{"compound": "CO overlayer on C54 TiSi₂(131) (mixed Si/Ti termination, a < b < c)", "system": "surface cell area 1.11 nm²", "method": "rev-vdW-DF2", "work function (7.2 per nm²) [eV]": 5.76, "mean Bader charge per adsorbate (7.2 per nm²) [e]": -0.34, "work function (9.0 per nm²) [eV]": 6.08, "mean Bader charge per adsorbate (9.0 per nm²) [e]": -0.39, "work function (10.9 per nm²) [eV]": 6.08, "mean Bader charge per adsorbate (10.9 per nm²) [e]": -0.39}
{"compound": "InGaZnO₄ with an amorphous structure", "system": "O atom (neighbours Zn at 1.99 Å (which has 4 O), In at 2.15 Å (4 O), In at 2.18 Å (5 O), In at 2.34 Å (6 O); 1.94 Å from the defect) at an O vacancy (charge +2; the missing O was bonded to 2 In and 2 Zn; nearest metals Zn at 2.0 Å, In at 2.2 Å, In at 2.5 Å, Zn at 2.6 Å and Ga at 3.1 Å)", "method": "LAK ΔSCF on r2SCAN geometries", "remark": "not checked against measurements; a learned potential made the glass; includes a lasting rearrangement of the glass; without the cell's charged background, about 0.2 eV higher per unit of positive charge", "core-level O 1s binding-energy shift (relative to its element's mean in the defect-free film) [eV]": 0.34}
{"compound": "cubic boron nitride", "system": "N-site C, charge 0, spin 1/2, about C3v symmetry, nucleus: B with 1 C at 1.56 Å and 3 N at 1.56 to 1.59 Å, 1.56 Å from the atom with the most spin, mean of 3 alike", "method": "HSE", "remark": "in a test radical the isotropic part was over 25% off the all-electron value", "isotropic ¹¹B hyperfine coupling a [MHz]": -9.09, "axial ¹¹B hyperfine coupling b (A∥ = a + 2b) [MHz]": 2.73}
{"compound": "amorphous SiO₂ with 4.1 OH per 100 Å² of surface", "system": "reaction O-H* + Hf(NEtMe)4 → O-Hf(NEtMe)3* + HNEtMe (Hf(NEtMe)4 = tetrakis(ethylmethylamido)hafnium) at a full inhibitor layer of bis(dimethylamino)dimethylsilane (bound by SiMe2(NMe2)2 + H* → SiC4H12N* + C2H7N; 2.1 per nm²), less one molecule per cell,, 1.45 nm² supercell", "method": "HSE06-D3(BJ)//r2SCAN+rVV10", "remark": "not checked against measurements; one patch of a glass that a learned potential made; the reference layer relaxed to a lower form; the slab has a lower form", "transition-state energy (relative to the separated reactants) [eV]": -0.71, "activation barrier (from the adsorbed state) [eV]": 0.30, "reaction energy (from the separated reactants to the adsorbed products) [eV]": -1.97, "reaction energy (from the separated reactants to the separated products) [eV]": -1.58}
{"compound": "reaction Mo(acac)* → Mo* + acac* on Mo(110)", "system": "acac: acetylacetonate", "method": "rev-vdW-DF2", "remark": "the barrier may be far too high, as the path may not begin at the reactant's lowest pose", "Mo-O distance in the transition state (breaking bond) [Å]": 2.84, "magnitude of the transition state's imaginary frequency (rigid slab) [cm-1]": 72, "net Bader charge on the adsorbate in the transition state [e]": -1.70, "zero-point correction to the forward barrier [eV]": 0.00}
{"compound": "the reaction C2H4* → CH2CH* + H* on Ru(10-11)", "method": "rev-vdW-DF2", "remark": "this method missed its lab check", "activation barrier from the adsorbed reactant [eV]": 0.34, "energy of the transition state relative to the gas-phase reactant [eV]": -1.30}
{"compound": "monoclinic hafnium(IV) oxide", "space_group": "P2₁/c", "system": "O-site Te, minimum-energy configuration at every charge state", "method": "r²SCAN", "remark": "not checked against measurements", "lowest principal value of the elastic dipole (positive if it expands the crystal) (charge +2, Fermi level at the valence band top) [eV]": 13.1, "middle principal value of the elastic dipole (positive if it expands the crystal) (charge +2, Fermi level at the valence band top) [eV]": 20.4, "highest principal value of the elastic dipole (positive if it expands the crystal) (charge +2, Fermi level at the valence band top) [eV]": 31.0}
{"compound": "alpha-aluminum(III) oxide", "system": "vacancy–H complex (v_Al–Hᵢ), charge 0, spin 1, about C1 symmetry, nucleus: Al with 6 O at 1.82 to 1.99 Å, 4.91 Å from the atom with the most spin", "method": "HSE", "remark": "the ground state is unsure; the isotropic part lacks core polarization", "isotropic ²⁷Al hyperfine coupling a [MHz]": -11.2, "axial ²⁷Al hyperfine coupling b (A∥ = a + 2b) [MHz]": 0.61}
{"compound": "elemental silicon", "system": "substitutional Y atom, q = -1, Y relaxed off-site, no electron–phonon scattering", "method": "HSE06 (partly with r2SCAN force constants) + T-matrix and Boltzmann transport", "remark": "the same calculation in r2SCAN missed its lab check on dopants that give free carriers; from a small supercell, whose images affect the defect strongly; rough, as an atom is too loosely held to be harmonic", "lattice thermal conductivity at 300 K (1e17 defects/cm³) [W/(m K)]": 172, "lattice thermal conductivity at 300 K (1e18 defects/cm³) [W/(m K)]": 160, "lattice thermal conductivity at 300 K (1e19 defects/cm³) [W/(m K)]": 113, "lattice thermal conductivity at 300 K (1e20 defects/cm³) [W/(m K)]": 42.9}
{"compound": "bixbyite diindium trioxide", "space_group": "Ia-3", "system": "C–C complex (C_O–C_O), charge +2, C2 symmetry, local vibrational mode: the only one, mainly a stretch of C-C", "method": "PBEsol at r2SCAN's lattice", "remark": "its lab check passed, but had no case like this", "harmonic wavenumber [cm-1]": 1819}
{"compound": "Co-decorated Σ13 [001](320) symmetrical tilt boundary in fcc copper", "system": "replacing Cu, 1.45 solute atoms per nm²", "method": "LDA", "remark": "the solute's site lies off the boundary plane", "magnetic moment of the Co solute [μB]": 1.44}
{"compound": "Si₃N₄(0001) (β phase, NH₂: 6.0 nm⁻², NH: 6.0 nm⁻²)", "system": "O atom (in C3H9HfO3; bonded to C and Hf; one of 3 alike) of the adsorbed product of the step N-H* + Hf(OMe)4 → N-Hf(OMe)3* + MeOH, adsorbate coverage of 0.67 per nm²", "method": "HSE06 ΔSCF on r2SCAN+rVV10 geometries", "remark": "its lab check passed, but had no case like this; the product may have lower forms", "core-level O 1s binding energy (from the vacuum level of the adsorbate-free surface, calibrated to one measured line) [eV]": 534.39}
{"compound": "75 cat.% Zr-doped tetragonal HfO₂ (P42/nmc), dopants filling adjacent cation planes in turn normal to the polar-phase c axis", "system": "fully relaxed Zr₂₄Hf₈O₆₄ supercell", "method": "LDA", "remark": "the same calculation in r2SCAN+rVV10 missed its lab check", "mean static permittivity (at fixed strain)": 43.1, "lowest principal static permittivity (at fixed strain)": 19.8, "middle principal static permittivity (at fixed strain)": 53.9, "highest principal static permittivity (at fixed strain)": 55.8}
{"compound": "bond scission of adsorbed WOF₄ that gives WF₄* and O* on tungsten (110)", "method": "RPBE//rev-vdW-DF2", "remark": "this method puts whole depositions too far uphill", "reaction energy (each species adsorbed separately) [eV]": -0.91}
{"compound": "gallium mononitride", "system": "Ga-site Ca, total magnetic moment 1 μB for q = 0 and 0 μB for q = -1", "method": "r²SCAN", "remark": "from an extrapolated curve; such barriers missed their lab check, and real ones can be far lower", "classical capture barrier from the configuration-coordinate curves (hole capture at charge -1) [eV]": 0.00, "Marcus capture barrier (hole capture at charge -1) [eV]": 0.00}
{"compound": "reaction WOCl4(g) + 5 SiH4(g) → WSi2(s) + 2 SiCl2(g) + SiO(g) + 10 H2(g)", "method": "optB88-vdW//rev-vdW-DF2", "remark": "this method missed its lab check, putting depositions too far uphill", "electronic reaction energy [eV]": 1.51, "reaction free energy with each gas at 1 bar (200 °C) [eV]": -2.89, "reaction free energy with each gas at 1 bar (300 °C) [eV]": -3.72, "reaction free energy with each gas at 1 bar (400 °C) [eV]": -4.57}
{"compound": "unsupported 8-cation-layer (001) slab cleaved from ferroelectric o-ZrO₂ (Pca21)", "system": "polar axis [001], coverage of 2 H₂O per 27 Å² on each face, with 1 H⁺ per 27 Å² shifted from the positive face to the negative face", "method": "PBEsol on r2SCAN+rVV10 geometries", "remark": "not checked against measurements; sensitive to the arrangement of H", "vacuum level at the polarization's positive face minus that at its negative face [eV]": 0.56}
{"compound": "an isolated pair of neutral Co and Xe atoms", "system": "lowest electronic state found, relative to the separate atoms", "method": "scalar-relativistic r2SCAN", "remark": "not checked against measurements; r2SCAN's free Co atom has a configuration that isn't the lowest in CCSD(T)", "interaction energy (2.8 Å apart) [eV]": -0.056}
{"compound": "amorphous phase of In-Ga-Zn-O with 2:1:1 cation stoichiometry", "system": "O atom (bonded to 2 In, 1 Ga and 1 Zn; 3.23 Å from the defect) at interstitial H (charge +1; as a hydroxyl; nearest metals Ga at 2.4 Å, In at 2.5 Å, Zn at 2.6 Å, In at 2.6 Å and Zn at 3.0 Å)", "method": "r²SCAN", "remark": "not checked against measurements; a learned potential made the glass; without the cell's charged background, about 0.2 eV higher per unit of positive charge; with the core hole its sign may differ", "initial-state O 1s binding-energy shift (relative to its element's mean in the defect-free film) [eV]": -0.09, "initial-state O 1s binding-energy shift (relative to the same atom without the defect) [eV]": -0.14}
{"compound": "MoSi₂(110) surface step SiHCl₂(a) → SiHCl(a) + Cl(a) (tetragonal phase, Mo/Si-terminated)", "method": "RPBE//rev-vdW-DF2", "remark": "the top lies below the separated reactants or products", "activation barrier from the adsorbed reactant [eV]": -0.06}
{"compound": "LiPdH", "space_group": "P4/mmm", "system": "after r2SCAN structural relaxation", "method": "HSE06 + Boltzmann transport with a constant mean free path", "remark": "the same calculation in r2SCAN missed its lab check; a component's sign depends on the scattering that is assumed", "ordinary weak-field Hall coefficient at 295 K (negative if electron-like) (field along a) [×10⁻¹⁰ m³/C]": -3.23, "ordinary weak-field Hall coefficient at 295 K (negative if electron-like) (field along c) [×10⁻¹⁰ m³/C]": 3.15, "ordinary weak-field Hall coefficient at 295 K (negative if electron-like) (averaged over directions) [×10⁻¹⁰ m³/C]": -1.10}
{"compound": "magnesium and molybdenum co-doped zinc blende AlN, 12.5 at.% Mg and 4.17 at.% Mo on the cation sublattice", "system": "relaxed lattice parameters and positions (zero stress), one Al₄₀Mg₆Mo₂N₄₈ SQS, no configurational averaging", "method": "GGA-PBEsol", "remark": "not checked against measurements", "lattice constant a [Å]": 4.435}
{"compound": "gas-phase dissociation WCl5(NHMe2) → WCl5 + HNMe2", "method": "r2SCAN-D4//ωB97X-D3(BJ)", "remark": "not checked against measurements", "bond dissociation energy at 0 K [eV]": 1.29}
{"compound": "the aqueous cleavage of the Si-C bond of Si(OH)3-CH2SiH3 (a cluster model of SiC or SiCO) by HF", "system": "3 further explicit waters, etchant at 1 mol/L, an alternative to the lowest path found, direct path with no adduct", "method": "ωB97M-V/C-PCM//B3LYP-D4", "remark": "this method missed its lab check", "Gibbs energy barrier at 25 °C (largest rise from the reactants or any minimum reached first) [kJ/mol]": 168.2}